Calculated properties

| Compound | Case | Theory | Remark | σ(E_f) over sites, q = -1 [eV] |
|---|---|---|---|---|
| substitutional H on an O site (H_O) in low-density amorphous InGaZnO4 (5.53 g/cm³) | Fermi level at the conduction-band minimum, relative to ½O2 and ½H2 | HSE06 (relaxed in HSE06) | a learned potential made the glass; not checked against measurements; some of its traps are shallow in r2SCAN, and may ionise in a larger cell | 0.47 |